formula & symmetry & system & method & result \\
\hline
LaNiO3 & Imma & +1.5% shear strain between [010] and [001] & r2SCAN & frequency of the lowest Γ-point optical mode (negative values denote imaginary frequencies) 59.58 1/cm \\
YCuGa5 & P4/mmm & - & HSE06 & frequency of the lowest Γ-point optical mode (negative values denote imaginary frequencies) 69.32 1/cm \\
KInO2 & Pna21 & - & PBEsol & frequency of the lowest Γ-point optical mode (negative values denote imaginary frequencies) 72.78 1/cm; direction-averaged optical dielectric constant 3.696; n∞ (orientational average) 1.922 \\
CdI2-type HfS2 & - & +1.5% biaxial strain in the (0001) plane, other dimensions held & PET-OMat-S+D3(BJ) (machine-learned potential) & frequency of the lowest Γ-point optical mode (negative values denote imaginary frequencies) 140.0 1/cm \\
CsScCdF6 & P312 & - & HSE06 & frequency of the lowest Γ-point optical mode (negative values denote imaginary frequencies) 54.09 1/cm \\
Ga3BAs4 & R3m & - & PBEsol & frequency of the lowest Γ-point optical mode (negative values denote imaginary frequencies) 51.06 1/cm \\
cubic ReO3 & Pm-3m & at 6 GPa & PBEsol & frequency of the lowest Γ-point optical mode (negative values denote imaginary frequencies) 371.2 1/cm \\
MgTlBiCl6 & P312 & -1.2% biaxial strain in the (11-20) plane & r2SCAN & frequency of the lowest Γ-point optical mode (negative values denote imaginary frequencies) 22.77 1/cm; direction-averaged optical dielectric constant 3.305; n∞ (orientational average) 1.818 \\
Au2AgIn & P4/mmm & - & PBEsol & frequency of the lowest Γ-point optical mode (negative values denote imaginary frequencies) 60.82 1/cm \\
HgZnSeS & Cc & - & MACE-MPA-0 (machine-learned potential) & frequency of the lowest Γ-point optical mode (negative values denote imaginary frequencies) 34.91 1/cm \\
HfSi2C3 & P3m1 & - & r2SCAN+D3(BJ)-ATM & frequency of the lowest Γ-point optical mode (negative values denote imaginary frequencies) -30.77 1/cm; direction-averaged optical dielectric constant 10.12; n∞ (orientational average) 3.181 \\
Pt2Al3 & P-3m1 & - & LDA & frequency of the lowest Γ-point optical mode (negative values denote imaginary frequencies) 111.9 1/cm \\
In2Ga2AlAs5 & I-4m2 & +0.8% biaxial strain in the (001) plane & PET-OMat-S (machine-learned potential) & frequency of the lowest Γ-point optical mode (negative values denote imaginary frequencies) 47.07 1/cm \\
Pt3Si2 & R-3m & on the lattice of Co3Si2 & MACE-MPA-0 (machine-learned potential) & frequency of the lowest Γ-point optical mode (negative values denote imaginary frequencies) -131.1 1/cm \\
Ba2P & I41/amd & - & GAM & frequency of the lowest Γ-point optical mode (negative values denote imaginary frequencies) 41.26 1/cm \\
InAu2AsS4 & P1 & at 6 GPa & PBEsol & frequency of the lowest Γ-point optical mode (negative values denote imaginary frequencies) 44.07 1/cm \\